- NbW3S8 (Cm), nanosheet, 2-layer: r2SCAN meta-GGA E_vac − E_F 5.99 eV
- SnGe2SeTe2(11-20) (P3m1), 4.2-Å-thick slab: DFT-LDA γ_surf 0.34 J/m²
- TiNbC2 (P2/m): SCAN (remark: doubtful: it includes the strain energy of another functional's geometry) formation enthalpy -0.87 eV atom⁻¹
- BaZnAsF (P4/nmm), aluminum at the zinc position, with 12.5% aluminum: DFT (PBEsol) lattice parameter along the a axis 4.250 Å, cell parameter along the c axis 9.295 Å, avg. dopant–NN distance (4 neighbors) 2.535 Å, atomic volume change ΔΩ/Ω_0 0.586 %
- HgZnSeTe (P3m1), (11-20) surface, 12.9 Å film: DFT (PBEsol) calculated E_gap 0.66 eV
- hexagonal La2O3 (P-3m1), (0001) surface, 6.2 Å film: DFT (PBEsol) (remark: doubtful: it includes the strain energy of another functional's geometry) γ_surf 0.79 J/m²
- C15 ZrMo2 (Fd-3m), neutral Mo-on-Zr antisite, 24-atom cell, Zr-rich: LAK (remark: doubtful: it includes the strain energy of another functional's geometry) ΔE_f 1.48 eV
- RhPb2(101) (I4/mcm), 8.8-Å-thick slab: DFT (PBE) (remark: doubtful: it includes the strain energy of another functional's geometry) γ_surf 0.55 J/m²
- Cs4SnGeICl11 (Cm): r2SCAN meta-GGA average volume per atom 32.9 Å^3/atom
- ZrGe(001) (Fm-3m), 10.8-Å-thick slab: DFT (PBE) density of states within about 0.2 eV of the Fermi energy 0.228 states/eV per atom
- NbC, (001) film, about 9 Å thick, with Cr for the outermost Nb: DFT-LDA E_vac − E_F 4.98 eV
- cubic SbNa3(110), 10.7-Å-thick slab: AM05 calculated minimum direct energy gap 0.362 eV; vs measured: SbNa3 (hexagonal, Na3As type, P63/mmc): band gap 1.1 eV (n-type)
- Ba2SrCl6 (P-62m): MACE-MPA-0 (machine-learned potential) elastic tensor component C44 15.65 GPa, maximum zone-centre vibrational frequency of the computational cell 214.9 cm⁻¹, ΔE_mix vs. P-62m BaCl2 and P-62m SrCl2 -1.755 meV/atom, Hill-averaged Poisson ratio 0.310, speed of sound (longitudinal, polycrystalline) 3.770 km s⁻¹, speed of sound (shear waves, polycrystal) 1.977 km s⁻¹
- SnSi4C5 (P3m1): r2SCAN meta-GGA calculated maximum gap around the Fermi energy 1.279 eV, calculated occupied-unoccupied gap 1.279 eV
- WMoSi4(100) (C2/m), 15.6-Å-thick slab: PET-MAD-S 1.6 (machine-learned potential) γ_surf 2.14 J/m²
- Ba2TiNbO6 (Cmmm): DFT (PBEsol) density of states within about 0.4 eV of the Fermi energy 0.213 states/eV per atom